First-principles data

RuO(PO₄) (C2/c, No. 15) by r²SCAN → crystal density 4.17 g/cm3, formation energy with respect to competing phases -25 meV per atom, E_coh 5.08 eV per atom
ordered K₀.₅Na₀.₅Te (P6₃/mmc, No. 194) by r²SCAN+rVV10 → E_form -0.89 eV per atom
CsPd2AuSe4 (Cmmm) by HSEsol → volume per atom 30.6 Å3/atom
chalcopyrite CuGaTe₂ by r²SCAN+rVV10 → crystal density 5.99 g/cm3, formation energy with respect to competing phases -33 meV per atom, E_coh 3.36 eV per atom [measured: density = 5.99 g/cm³ (chalcopyrite), cohesive energy = 3.239 eV per atom (heat of atomization)]
Tm₂Ir₂H₃ (Im3̄m, No. 229) by r²SCAN → volume per atom 12.5 Å3/atom
BiOSe (C2/m, No. 12) by r²SCAN+D4 → crystal density 8.27 g/cm3, formation energy with respect to competing phases 42 meV per atom
Bi₄O₅Se (C2/m, No. 12) by r²SCAN+rVV10 → volume per atom 17.6 Å3/atom
ThNi₈BeSi₄ (Ima2, No. 46) by r²SCAN → volume per atom 12.0 Å3/atom
KCuFeSe₂ (Cccm, No. 66) by r²SCAN → maximum local magnetic moment 3.28 Bohr magnetons, saturation magnetisation μ_0M_s 0.00 T, energy advantage of parallel spin alignment over the best alternative arrangement -26 meV per magnetic atom
RbCrTi₃O₈ (Cm, No. 8) by r²SCAN+rVV10 → calculated band-gap energy 1.77 eV
Cu₂PdCl₄ (C2/m, No. 12) by HSEsol → calculated min. direct gap 1.71 eV, crystal density 4.31 g/cm3, formation energy with respect to competing phases 16 meV per atom
Mg₄ReN₅ (I4, No. 79) by GGA-PBEsol → E_form -0.69 eV per atom
MgBe₂P₂ (P3̄m1, No. 164) by AFQMC on cohesion (with the RPA's size correction) → E_coh (AFQMC) 3.75 eV per atom, correlation share of E_coh 38 %
Ta₃Ge (I4̄, No. 82) by r²SCAN → E_form -0.31 eV per atom
KSnI3 (R-3) by r²SCAN → volume per atom 47.3 Å3/atom
Bi₃O₄Cl (C2/c, No. 15) by r²SCAN → crystal density 7.90 g/cm3, formation energy with respect to competing phases -3 meV per atom, E_coh 3.79 eV per atom
Li₂MnHfF₈ (I4̄, No. 82) by r²SCAN+U → volume per atom 10.8 Å3/atom
LaFe₂Si₂ (I4/mmm, No. 139) by GGA-PBE → volume per atom 16.3 Å3/atom
Mg₆Ti₈Nb₄N₁₇ (I4₁/a, No. 88) by r²SCAN → E_form -1.50 eV per atom
LiMn3Pd2Sb3 (I-4m2) by GGA-PBE → crystal density 6.93 g/cm3, formation energy with respect to competing phases 180 meV per atom, E_coh 3.33 eV per atom, electronic DOS g(EF) 0.27 per eV per atom
LiBiTe₂ (R3̄m, No. 166) by rev-vdW-DF2 → crystal density 6.69 g/cm3, formation energy with respect to competing phases 4 meV per atom
ZrNi₂Si₂ (I4/mmm, No. 139) by r²SCAN+rVV10 → discrepancy between the Ni d states below the Fermi level and those of Pd 0.36 eV
SrS2O7 (Pmn21) by r²SCAN+rVV10 → crystal density 3.62 g/cm3, formation energy with respect to competing phases 61 meV per atom, E_coh 4.73 eV per atom
TlF (Fm3̄m, No. 225), no spin by r²SCAN+U → E_form -1.83 eV per atom [measured: TlF (NaCl type, Fm-3m): formation enthalpy = -326 kJ/mol, or -1.69 eV/atom]